C on O's site next to Si on Al's site in alpha-Al2O3 (R-3c) (charge +2, spin 1/2, about C1 symmetry, nucleus: O with 1 Si at 1.78 Å and 3 Al at 1.86 to 2.13 Å, 2.63 Å from the atom with the most spin) was studied in DD-PBE0 on HSE06 geometries (remark: the sign means little, as η is near 1), where its quadrupole coupling eQVzz/h of ¹⁷O equals 3.57 MHz.

The W-O pair (W_Hf–O_i) in monoclinic HfO2 (charge +1, spin 1/2, about C1 symmetry, nucleus: O with 3 Hf at 2.03 to 2.17 Å, 2.58 Å from the atom with the most spin) was studied in r2SCAN on HSE06 geometries (remark: this charge is never the stable one; the sign means little, as η is near 1), where its quadrupole coupling eQVzz/h of ¹⁷O equals 0.70 MHz.

Within PBEsol on HSE06 geometries, Al on Zr's site next to N on O's site in monoclinic ZrO2 (P21/c) (charge +3, spin 1/2, on the O site with 3 Zr at a mean 2.09 Å, about C1 symmetry, nucleus: O with 1 Al at 1.84 Å and 3 Zr at 2.21 to 2.28 Å, 2.63 Å from the atom with the most spin) (remark: the sign means little, as η is near 1) is found to have a quadrupole coupling eQVzz/h of ¹⁷O of 0.91 MHz.

Within r2SCAN on HSE06 geometries, the Ga-vacancy pair (Ga_Hf–V_O) in ZrHfO4 (Pc, no. 7) (polar orthorhombic phase, Hf and Zr in alternate (001) planes, charge +2, spin 1/2, on the O site with 2 Hf and 1 Zr at a mean 2.11 Å, about C1 symmetry, nucleus: O with 1 Ga at 2.01 Å, 1 Zr at 2.32 Å and 1 Hf at 2.41 Å, with the most spin) is found to have a quadrupole coupling eQVzz/h of ¹⁷O of -12.1 MHz and a net spin on the atom (in its Voronoi cell) of 0.789 electrons.